Compound; System; Method; Remark; Binding energy of F relative to a free F atom (positive if bound), charge state +1 before and after binding [eV]
C_O with an additional F near the a-SiO2/a-InGaZnO4 interface, model 2; d_int = 4.0 Å (in a-InGaZnO4, from interface #1); r²SCAN; "one site in one model; includes a wider rearrangement of the stack; not checked against measurements"; 6.07